{"formula": "NiCuSn2", "sg": "P-3m1", "case": "(10-10) surface, 13.9 Å film", "xc": "r²SCAN", "average DOS within approximately ±0.2 eV of the Fermi level [states/eV per atom]": 0.461}